Calculated properties

| compound | space group | case | functional | remark | specific surface energy [J m⁻²] |
|---|---|---|---|---|---|
| SrAu2Ga2Sn | P-3m1 | (11-20)-oriented surface, t_film = 4.5 Å | r²SCAN | - | 0.62 |
| MgYScAl | F-43m | (110)-oriented surface, t_film = 10.0 Å | PET-OMAD-S (machine-learned potential) | - | 1.13 |
| HfTeH2 | R3m | (11-20)-oriented surface, t_film = 5.3 Å | MS0 | - | 0.62 |
| Y3PdZn3Ge2 | P-62m | (10-10) surface, 11.8 Å film | HSE | doubtful: it includes the strain energy of another functional's geometry | 1.42 |
| copper germanium sulfide | Imm2 | (010)-oriented surface, t_film = 5.5 Å | SG4 | doubtful: it includes the strain energy of another functional's geometry | 0.35 |
| La2Co2Ge2N | C2/m | (010)-oriented surface, t_film = 7.9 Å | r²SCAN | - | 1.48 |
| NiCu2Al2 | Cm | (010)-oriented surface, t_film = 5.3 Å | EAM (force field) | - | 1.42 |
| Li2TaO3 | C2/m | (010)-oriented surface, t_film = 8.8 Å | WC | doubtful: it includes the strain energy of another functional's geometry | 1.87 |
| TaVB3 | Cmcm | (001)-oriented surface, t_film = 7.6 Å | GGA-PBEsol | - | 3.53 |
| Sc2Fe3Al | P6_3/mmc | (10-10)-oriented surface, t_film = 4.3 Å | HSE | doubtful: it includes the strain energy of another functional's geometry | 1.54 |
| inverse trirutile Cr2WO6 | - | (100)-oriented surface, t_film = 4.6 Å | MACE-MPA-0 (machine-learned potential) | not the ground state | 1.30 |
| TaIrCo | P6_3/mmc | (10-10)-oriented surface, t_film = 11.0 Å | HISS+SOC | doubtful: it includes the strain energy of another functional's geometry | 2.82 |
| TiNb7 | I4/mmm | (100)-oriented surface, t_film = 4.6 Å | AM05 | doubtful: it includes the strain energy of another functional's geometry | 2.36 |
| RuB | I41md | (110) surface, 5.0 Å film | PET-MAD-S 1.6 (machine-learned potential) | - | 3.52 |
| radium telluride | Fm-3m | (001)-oriented surface, t_film = 10.7 Å | PET-MAD-S 1.6 (machine-learned potential) | - | 0.28 |
| Mg4Pt2PdAu | R-3m | (10-10)-oriented surface, t_film = 3.9 Å | GGA-PBEsol | - | 1.39 |